* EuCu3Fe4O12 (Im-3): r2SCAN+U elastic stiffness constant C11 330 GPa, elastic stiffness constant C12 144 GPa, elastic stiffness constant C44 101 GPa